With RPBE ΔSCF on r2SCAN+rVV10 geometries, we obtain for a surface Ta atom (bonded to 5 N, and to 2 C of the adsorbate; 0.6 Å below the adsorbate-free surface's top heavy atom; one of 2 alike) beside intact adsorbed benzene on clean cubic TaN(100) in a distorted geometry (θ = 0.65 nm⁻²) (remark: its lab check passed, but had no case like this; the thin slab distorts; the surface is metastable, as it has a lower form; the slab is probably too thin, so it may be 0.4 eV off) a ΔBE(Ta 4f7/2) vs. the substrate peak of -0.13 eV.